## zirconium vanadium iodide (ZrVI<sub>6</sub>) in P-31m, trigonal
r2SCAN+D4 results
mass per unit volume: 4.85 g cm⁻³
formation energy ΔE<sub>cp</sub> relative to the most competing phases: -4 meV/atom

## barium strontium iodide (Ba<sub>3</sub>SrI<sub>8</sub>) in Pm, monoclinic
DFT-r2SCAN results
mass per unit volume: 4.93 g cm⁻³
formation energy ΔE<sub>cp</sub> relative to the most competing phases: 10 meV/atom
energy of cohesion: 3.54 eV per atom

## tetragonal palladium monoxide
HSE06 with spin-orbit coupling results
calculated electronic band gap: 0.85 eV
expt.: band gap = 1.0 eV

## pyrochlore bismuth platinate
DFT-r2SCAN results
incompressibility: 199 GPa

## titanium telluride (Ti<sub>5</sub>Te<sub>8</sub>) in C2/m, monoclinic, (010) facet
DFT-r2SCAN results
surface energy γ: 0.39 J/m2

## magnesium chromium sulfide (Mg<sub>3</sub>Cr<sub>2</sub>S<sub>6</sub>) in P-31c, trigonal
DFT-r2SCAN results
E<sub>f</sub>: -1.34 eV per atom

## Ni2TaAl in Fm-3m
DFT-r2SCAN results
calculated electronic band gap: 0.00 eV
expt.: band gap = 0 eV (Heusler, a metal, no gap)

## potassium tetrafluoroargentate(III) in I4/mcm, tetragonal
DFT-HSE06 results
calculated direct gap E<sub>g</sub>^dir: 3.98 eV

## titanium niobium silicide (Ti<sub>2</sub>NbSi) in P4<sub>2</sub>/n, tetragonal, (110) facet
DFT-r2SCAN results
workfunction: 3.60 eV

## Mn2CoRhAs2 in Pm
DFT-r2SCAN results
shear modulus μ: 59 GPa
modulus of elasticity in tension: 151 GPa

## Th2C2Bi in C2/c
DFT-r2SCAN results
calculated electronic band gap: 0.00 eV

## InSbS<sub>2</sub> in R-3m, rhombohedral, (01-15) facet
r2SCAN+rVV10 results
remark: perhaps lowered by a distortion
surface energy γ: 0.28 J/m2

## calcium nickel oxide (CaNi<sub>2</sub>O<sub>4</sub>) in Cmcm, orthorhombic
DFT-r2SCAN results
E<sub>f</sub>: -1.68 eV per atom

## TiAl3-type TaGa<sub>3</sub>
PBEsol+DMFT at 600 K with a fixed double counting, paramagnetic results
DMFT bandgap E<sub>g</sub> in the PM phase: 0.0 eV
mass enhancement m*/m from DFT+DMFT: 1.06
DMFT Sommerfeld coefficient C<sub>el</sub>/T per formula unit: 2.0 mJ/(mol K²)
maximum DMFT instantaneous local moment √⟨m_z²⟩: 1.68 μ_B
largest long-time local moment (z component, paramagnetic DMFT): 0.07 μ_B

## rutile titania, (100) facet
r2SCAN+U+rVV10 results
surface energy γ: 1.24 J/m2
expt.: TiO2 (rutile, P42/mnm): mean surface energy = 2.2 J/m² (surface enthalpy)

## MnFe<sub>2</sub>Ga<sub>3</sub> intermetallic in Cmmm, orthorhombic
PBEsol+DMFT at 600 K with a fixed double counting results
percentage of magnetic-ion-derived states at the poorer edge of the DMFT gap E<sub>g</sub>, reported as 0 if E<sub>g</sub> is zero or set by a wide band: 0.00 %